Computed values

Crystal & System & Theory & Remark & Result \\
\hline
interstitial hydrogen in amorphous tin zinc oxide (Sn:Zn = 1:1) & 155-atom sample no. 1, Fermi level at the conduction band minimum, against ½H2 & DFT-r2SCAN & a learned potential made the glass; not checked against measurements; includes a lasting rearrangement of the glass & lowest formation energy over all sites for a hydroxyl next to two trapped electrons at charge -1 -0.27 eV \\
AlN (101̄0) face with all top aluminum sites singly occupied by NH₂ and all top nitrogen sites singly occupied by hydrogen & O atom (in C5H7O2, which has no bond to the surface; bonded to C; accepting 3 H bonds from N; one of 2 alike) of reacted acetylacetone (enol) (split into C5H7O2 (with no bond to the surface) and H (on N)), coverage 1.08 per nm² & PBEsol ΔSCF on r2SCAN+rVV10 geometries & its lab check passed, but had no case like this; other products may be lower & O 1s BE (vs. E_vac of the adsorbate-free surface, one-point calibration to experiment) 534.98 eV \\
(CH₃)₃CN elimination from surface Mo((CH₃)₃CN)2 leaving Mo((CH₃)₃CN)* and adsorbed (CH₃)₃CN on Si-terminated Mo₅Si₃(110) & - & harmonic transition-state theory on RPBE//rev-vdW-DF2 & no saddle, as the path falls straight to the products & log10(k_f/s⁻¹) at 200 °C 11.9; log10(k_f/s⁻¹) at 300 °C 11.9; log10(k_f/s⁻¹) at 400 °C 11.9; log10 of the reverse rate constant in s⁻¹ at 300 °C, per site at unit coverages 9.5 \\
amorphous SiO2 with 4.1 OH per nm² & band of the O-C stretch of CH3 bonded to O (mixed with the bend of OH bonded to Si; the highest in wavenumber of 3 such; one mode per cell) at the reacting site before the step O-H* + O-Hf(OMe)3* → (O)2Hf(OMe)2* + MeOH (earlier: Hf(OMe)4 monomer binds at O-H and loses OMe as MeOH), 1.5 nm² cell & rev-vdW-DF2 & not checked against measurements; one small patch, and a learned potential made the glass & infrared band strength per cell for out-of-plane polarisation 27 km/mol \\
gaseous Nb(NtBu)H & name: (tert-butylimido)hydridoniobium & binary-encounter-Bethe (BEB) theory on G0W0 levels//ωB97X-D3(BJ) & not checked against measurements & peak electron-impact total ionization cross section (TICS) 21.6 Å²; electron energy at the ionization cross section maximum 68 eV \\
the reaction CH2CHCH(CH2)O* → CH2CCH(CH2)O* + H* on Rh(100) & - & rev-vdW-DF2 & not checked against measurements & energy of reaction with all species adsorbed separately 0.19 eV \\
GaAs(110), with one OH on each top Ga and one H on each top As & Si atom (in Cl5Si2; bonded to 3 Cl and Si) of the adsorbed product of the step O-H* + Si2Cl6 → O-Si(SiCl3)Cl2* + HCl (SiCl3 = trichlorosilyl), coverage 0.74 per nm² & HSE06 ΔSCF on r2SCAN+rVV10 geometries & its lab check passed, but had no case like this; the surface is metastable, as it has a lower form; the product may have lower forms & Si 2p3/2 BE (vs. E_vac of the adsorbate-free surface, one-point calibration to experiment) 108.07 eV \\
a-GaZnO (Ga:Zn = 2:1) & O atom (bonded to 2 Ga and 1 Zn; 3.01 Å from the defect) at interstitial H (charge -1; as H on metal; nearest metals Zn at 1.6 Å, Zn at 1.7 Å, Zn at 2.8 Å, Ga at 3.0 Å and Zn at 3.1 Å) & DFT-r2SCAN & not checked against measurements; a learned potential made the glass; usually not the lowest form at this charge; without the cell's charged background, about 0.2 eV higher per unit of positive charge; with the core hole its sign may differ & initial-state O 1s core-level binding energy shift relative to the O average in the defect-free film -0.11 eV; O 1s binding energy shift in the initial-state approximation, relative to the same atom without the defect -0.14 eV \\